Calculated properties

Within HSE06 (partly with r2SCAN force constants) + T-matrix and Boltzmann transport, the point defect Co(i) in wurtzite aluminium nitride (RTA at 300 K, q = +1, S = 2/2, n_def = 1×10²⁰ cm⁻³, without phonon–carrier scattering) (remark: the same calculation in r2SCAN missed its lab check on dopants that give free carriers; the defect's scattering is probably a little low; leaves out scattering by the defect's spin or reorientation) is found to have a phonon frequency (below which 50% of the heat is carried) of 3.3 THz and a phonon mean free path (below which 50% of the heat is carried) of 430 nm. MgF2 (magnesium difluoride) (P4_2/mnm) (rutile type, tensile loading in the [001] direction, transverse and shear stresses relaxed) was studied in r²SCAN, where its strain energy (at 15% tensile strain) equals 101.6 meV/atom and its strain energy (at 17.5% tensile strain) equals 132.0 meV/atom.